DFT results

crystal, space group, case, functional, hole mass (harmonic mean over directions) [m_e], energy relative to the unstrained cell [meV/atom], "mean in-plane stress, positive in tension [GPa]"
β-BiI, C2/m, "+3.6% biaxial strain in the (100) plane, other dimensions held", PBE+D3(BJ), 0.253, 12.18, 1.262